Simulation summary

crystal  space group  case  theory  spin density integrated over the atom's Voronoi cell [electrons]
monoclinic ZrO2  P21/c, no. 14  zirconium-site copper, charge -2, spin 1/2, about C1 symmetry, nucleus: Zr with 7 O at 1.99 to 2.29 Å, 3.75 Å from the atom with the most spin  r2SCAN on HSE06 geometries  0.007